Simulation summary

compound	symmetry	system	functional	bulk modulus B [GPa]
HfPtGa5	#123	-	r2SCAN	116
Tl2HgSnS4	#121	-	r2SCAN+rVV10	34
Mo3Ga3GeSi2	C2	-	r2SCAN	185
CaLuNi8B2	#191	-	r2SCAN	170
SO3	#33	-	r2SCAN+rVV10	21
NaTiVO5	#31	-	r2SCAN+rVV10	59
full-Heusler ScNi2Sn	-	-	r2SCAN	142
SrNi2Si2	#139	nonmagnetic calculation	r2SCAN	70